Simulation summary

* ZnNiPt2 (space group I4/mmm, No. 139), without spin polarization: hybrid DFT (HSE06) calculated band gap 0.0 eV
* IBr3 (space group P-1, No. 2), at 4 gigapascals: HSE06+D3 lattice constant a 5.366 Å, lattice constant b 5.718 Å, lattice constant c 8.321 Å, density 5.234 g/cm³, mean distance to the nearest neighbour 2.580 Å, shortest distance from I to its first shell of neighbours 2.490 Å
* ZnCu2Si2 (space group C2/m, No. 12), lattice parameters set to Ag2ZnSi2 values: DFT (PBEsol) density of states within about 0.2 eV of the Fermi level 0.431 states/eV per atom
* Al4GaY2Si (space group Amm2, No. 38): DFT (PBEsol) calculated band gap 0.0 eV
* CuPdCa2P2 (space group P-6m2, No. 187), ε_biax = -1% in the (0001) plane: DFT-LDA volume 18 Å³/atom
* ordered MnP0.25As0.75 (space group Pm, No. 6), uniaxial [001] strain of +3.6%, laterally clamped: DFT (PBEsol) density of states within about 0.2 eV of the Fermi level 0.567 states/eV per atom, spin polarisation near the Fermi level -49.16 %, largest spin moment on one atom 1.682 μB, energy relative to the unstrained cell 14.35 meV/atom, uniaxial stress, positive in tension 9.427 GPa
* Sr3CaO12 (space group C2), +5.4% shear strain between [010] and [001]: GLLB-SC electron effective mass 2.13 m_e
* C14H12O8S4 (space group P-1), +2.4% uniaxial strain along [100]: DFT (r2SCAN) electron effective mass 3.40 m_e
* NiCu6 (space group C2/m), +0.75% uniaxial strain along [010]: DFT (r2SCAN) density of states within about 0.2 eV of the Fermi level 0.413 states/eV per atom, energy relative to the unstrained cell 0.276 meV/atom, uniaxial stress, positive in tension 1.022 GPa
* GaTa2Se2 (space group R-3m, No. 166), ε_biax = +1.5% in the (0001) plane: OFR2 calculated band gap 0.0 eV
* strontium aluminum niobate (space group Fm-3m, No. 225), ε_[111] = +2.4%, uniaxial: GLLB-SC calculated smallest direct gap 5.464 eV
* NbSi2O6 (space group P-31m, No. 162), ε_[0001] = -0.75%, uniaxial: DFT (r2SCAN) density of states within about 0.2 eV of the Fermi level 0.619 states/eV per atom, energy relative to the unstrained cell 0.545 meV/atom, uniaxial stress, positive in tension -2.482 GPa
* IrRuMoO6 (space group P3m1, No. 156): PET-OMat-S (machine-learned potential) elastic constant C44 151.9 GPa, Poisson's ratio (Hill average) 0.307, longitudinal speed of sound in a polycrystal 6.883 km/s, transverse speed of sound in a polycrystal 3.633 km/s, elastic Debye temperature 562.1 K
* SnIn4Se4 (space group Pa-3, No. 205): DFT-LDA formation energy -0.4 eV/atom
* NiCuO2 (space group I4_122, No. 98), ε_biax = +3% in the (100) plane: DFT (r2SCAN) lattice constant c 10.37 Å, density 6.227 g/cm³, mean distance to the nearest neighbour 1.901 Å, shortest distance from O to its first shell of neighbours 1.886 Å, longest distance from O to its first shell of neighbours 1.946 Å, strain normal to the (100) plane -4.789 %
* In2S3 (space group R-3c), +1% uniaxial strain along [11-20]: DFT (r2SCAN) electron effective mass 0.10 m_e